According to r²SCAN, NaH2PO4·2H2O in P212121 has a stiffness coefficient c44 of 18.2 GPa, a stiffness coefficient c55 of 20.5 GPa and a stiffness coefficient c66 of 10.6 GPa. At the r2SCAN and PBEsol level, Gd4Al4O11 in Pm shows a stiffness coefficient c46 of 0.2 GPa. At the r2SCAN+U and HSE06 level, SnV3O8 in Cm shows a stiffness coefficient c44 of 45.7 GPa, a stiffness coefficient c55 of 41.7 GPa, a stiffness coefficient c66 of 40.8 GPa, a stiffness coefficient c15 of 0.7 GPa, a stiffness coefficient c25 of -0.7 GPa and a stiffness coefficient c35 of 6.2 GPa. According to r²SCAN, Ca5(BO3)3F in Cm has a stiffness coefficient c44 of 17.4 GPa, a stiffness coefficient c55 of 39.0 GPa, a stiffness coefficient c66 of 52.7 GPa, a stiffness coefficient c15 of 3.0 GPa, a stiffness coefficient c25 of -1.7 GPa and a stiffness coefficient c35 of 4.2 GPa.